Computed values

1. methylated amorphous SiO<sub>2</sub> with 2.8 Si-CH<sub>3</sub>/nm² and 1.4 OH/nm² (model of SiOCH), reaction C4H12NSi* + H2O → C4H13NOSi + H* at a full inhibitor layer of bis(dimethylamino)dimethylsilane (bound by SiMe2(NMe2)2 + H* → SiC4H12N* + C2H7N; 0.7 per nm²), slab cell with a surface area of 1.45 nm²: optB88-vdW//r2SCAN+rVV10 (remark: r2SCAN+rVV10 missed its lab check on layers' densities and losses; one patch of a glass that a learned potential made; the slab may have a lower form) activation energy E<sub>a</sub> referenced to the adsorbed state 1.56 eV, apparent activation energy relative to the separated reactants 1.22 eV, E(adsorbed products) − E(separated reactants) -0.20 eV, ΔE, separated reactants → separated products 0.79 eV, ΔE<sub>des</sub> (gaseous product) 1.00 eV
2. IGZO in R3m, #160, point defect Pb<sub>In</sub>: DFT (r2SCAN) (remark: this charge state isn't settled) nearest-neighbour Pb–O distance, charge state +1 2.19 Å, displacement of Pb from the lattice site in charge state +1 0.01 Å, nearest-neighbour Pb–O distance, charge state 0 2.30 Å, displacement of Pb from the lattice site in charge state 0 0.10 Å, nearest-neighbour Pb–O distance, charge state -1 2.43 Å, displacement of Pb from the lattice site in charge state -1 0.22 Å
3. an isolated pair of neutral Ne and Pd atoms, lowest electronic state found, head-on collision, by centre-of-mass energy: scalar-relativistic r2SCAN (remark: not checked against measurements) minimum internuclear distance at a collision energy of 1000 eV 0.4846 Å, minimum internuclear distance at a collision energy of 3000 eV 0.3177 Å
4. zinc blende Si<sub>0.5</sub>Ge<sub>0.5</sub> in F-43m, #216, point defect Pd<sub>Si</sub>, alloy with ordered site occupancy, spin-only moment 1 μ_B at charge state +1, 0 μ_B at charge state 0: DD-r2SCAN (remark: the same atoms are lower as another defect; the spin is unsure) configuration-coordinate difference ΔQ between the q = +1 and q = 0 equilibrium geometries 2.29 amu^½ Å, largest atomic displacement between the +1 and 0 charge states 0.10 Å
5. extra H atom at an interstitial site in a stack of amorphous HfO<sub>2</sub> between Ti<sub>3</sub>AlC(001) electrodes, d = 0.9 Å from the electrode's outermost plane, interface 1, 7.2×10¹³ cm^-2: hybrid DFT (HSE06) (remark: one site in one model; run without spin; only its sign was checked against measurements) shift of the metal/oxide barrier for electrons (positive toward higher effective work function) 0.04 eV
6. amorphous mixed oxide of indium, gallium and zinc in the atomic proportions 5:1:6, O atom (bonded to 1 In and 3 Zn; 3.59 Å from the defect) at an O vacancy holding one H (charge +1; as H on metal; the missing O was bonded to 1 In, 1 Ga and 1 Zn; nearest metals Ga at 1.8 Å, In at 2.0 Å, Zn at 2.8 Å, In at 3.4 Å and Zn at 3.7 Å): LAK on r2SCAN geometries (remark: such values missed their lab check; a learned potential made the glass; the sign means little, as η is near 1) ¹⁷O quadrupolar coupling constant C_Q 1.44 MHz
7. tetragonal (P42/nmc) HfO2 with La on 6.25% of the cation sites and Nb on 6.25% of the cation sites, stress-free, one quasi-random Hf28La2Nb2O64 cell: r2SCAN+rVV10 (remark: the tetragonal cell is distorted, and is tetragonal only on average) Bader charge of La (average) 2.15 e, Bader charge of Hf (average) 2.74 e, Bader charge of Nb (average) 2.83 e, Bader charge of O (average) -1.35 e
8. CH<sub>3</sub>OH(ads) on RhAl(110) with Al/Rh termination: detailed balance with unit sticking on rev-vdW-DF2 (remark: this method missed its lab check on binding energies) log10 of the desorption rate constant in s⁻¹ at 200 °C 9.1, log10 of the desorption rate constant in s⁻¹ at 300 °C 10.3, log10 of the desorption rate constant in s⁻¹ at 400 °C 11.0
9. amorphous Si<sub>3</sub>N<sub>4</sub> with 4.3×10¹⁴ cm⁻² NH<sub>2</sub> and 4.3×10¹⁴ cm⁻² NH, reaction [C2F3O2]* + MoO2Cl2 → Cl* + [C2F3O2]MoO2Cl at a full inhibitor layer of CF3COOH (bound by CF3COOH + NH2* → C2O2F3* + NH3; 3.4 per nm²), less one molecule per cell,, slab cell with a surface area of 1.16 nm²: r2SCAN+rVV10 (remark: not checked against measurements; its edge-sharing tetrahedra may be unusually reactive; one patch of a glass that a learned potential made; the slab has a lower form) apparent activation energy relative to the separated reactants 1.01 eV, activation energy E<sub>a</sub> referenced to the adsorbed state 1.99 eV, E(adsorbed products) − E(separated reactants) 0.02 eV, ΔE, separated reactants → separated products 0.64 eV
10. P-for-Sc substitution at the coincidence-site-lattice interface of Al<sub>3</sub>Sc(111) with O-terminated α-quartz SiO<sub>2</sub>(0001), optimal segregation site, A = 0.87 nm² per solute, coincidence lattice of 3:4 surface meshes, azimuthal rotation 30°, SiO<sub>2</sub> strained by 1.7% and 1.7%: DFT (r2SCAN) (remark: an idealized interface, with no sites tried inside the SiO2; the partner has distorted; a lower structure may exist) smallest P-Al spacing around the P solute 2.42 Å, smallest P-Sc spacing around the P solute 2.52 Å, smallest P-O spacing around the P solute 3.05 Å, Voronoi volume V<sub>V</sub> of solute P 18.9 Å^3
11. the gas-phase reaction Zr(iPr)(OMe)3 → ZrH(OMe)3 + propene: transition-state theory on ωB97M(2)//PBE0-D3(BJ) (remark: not checked against measurements) base-10 logarithm of the high-pressure limiting rate constant (in s⁻¹) at 200 °C -2.9, base-10 logarithm of the high-pressure limiting rate constant (in s⁻¹) at 300 °C -0.2, base-10 logarithm of the high-pressure limiting rate constant (in s⁻¹) at 400 °C 1.8
12. wurtzite-structure GaN with 4.17% of its cation sites occupied by B, film orientation (0001), -2% biaxial strain, Ga<sub>46</sub>B<sub>2</sub>N<sub>48</sub> simulation cell, one quasi-random structure: r2SCAN+rVV10 (remark: not checked against measurements) clamped static relative permittivity perpendicular to the c axis 9.13, ε<sub>zz</sub> (static, z ∥ c) at constant strain 10.45